Computed values

Q: What does HISS give for near-interfacial O_i defect in an a-La₂O₃/a-SiO₂ stack (in amorphous La₂O₃, 4.4 Å from interface 1, coordinated by 2 La and 1 Si in charge state +2 and by 2 La and 1 Si in charge state -2) (remark: one site in one model; shallow levels aren't counted; includes a wider rearrangement of the stack; the defect moves or rebonds away from this site; its depth differs with its charge)?
A: The equilibrium charge state for EF = E_VBM of a-La₂O₃ is 2 e and the stable charge q with the Fermi energy at the amorphous La₂O₃ conduction-band edge is -2 e.